{"compound": "Ag-Cu-In compound Ag₂CuIn", "space_group": "P3m1, No. 156", "system": "(11-20) facet, 7.4 Å slab", "method": "DFT (r2SCAN)", "remark": "doubtful: it includes the strain energy of another functional's geometry", "surface energy [J m⁻²]": 0.59}